First-principles data

Crystal & System & Functional & Vibrational wavenumber of F in the frozen host (lowest of its three modes) [cm⁻¹] & Middle of the three vibrational frequencies of F (host atoms fixed) [cm⁻¹] & Vibrational wavenumber of F in the frozen host (highest of its three modes) [cm⁻¹] \\
\hline
surface-bound F atom on the Si-terminated PtSi(011) slab & axes b < a < c, the most weakly bound atom of an adsorbed layer of 5.1 F atoms/nm² (4 per cell), with the others left on the surface, most stable site & rev-vdW-DF2 & 42 & 114 & 649 \\